Calculated properties

r2SCAN+SOC predicts that the neutral Ba vacancy in BaGa2Ge2 (No. 63) (vs. pure elements, 30 atoms/cell) (remark: doubtful: it includes the strain energy of another functional's geometry) has a formation energy E_f of 3.0 eV.